Crystal	Symmetry	Functional	Result
K6NaF8	P-31m	DFT-HSE06	computed band gap in one spin channel 8.39 eV
Y5RuRh4	P4/mmm	DFT-r2SCAN	wavelength at the reflectance minimum 450 nm; minimum reflectance of the dip 34 %